Calculations on As2O3 (I-43d) with DFT-r2SCAN yield a ρ_calc of 4.05 g/cm3, an energy above the lowest-energy combination of other phases of 93 meV per atom and a cohesive energy of 4.02 eV atom⁻¹. As measured, As2O3 (arsenolite, Fd-3m) has a density of 3.86 g/cm³ (298 K). As measured, As2O3 (arsenolite, Fd-3m) has a cohesive energy of 4.1007 eV per atom (0 K).
Calculations on RbAlW2O8 (P-3m1) with DFT-r2SCAN yield a Fröhlich coupling constant for electrons of 7.18, a high-frequency dielectric constant ε_∞ used in the polaron model of 2.74, a total (electronic + ionic) dielectric constant used for polaron modeling of 5.7 and an average LO phonon energy of 57 meV.